Simulation summary

The (11-1) facet of monoclinic Bi2O3 was studied in r²SCAN+rVV10, where its surface energy σ equals 0.52 J m-2.